Simulation summary

* ruthenium monoaluminide (RuAl) [Pm-3m, No. 221], La diffusing by the vacancy mechanism, Al-site substitutional–vacancy pair, vacancy also on the Al site: RPBE on r²SCAN geometries (remark: not checked against measurements; a structure wasn't relaxed in its final electronic state; an upper bound; activation energies built on it missed their lab check) migration barrier in all three dimensions 3.49 eV, highest transition-state energy among the impurity hops, referenced to the ground-state impurity–vacancy complex 1.64 eV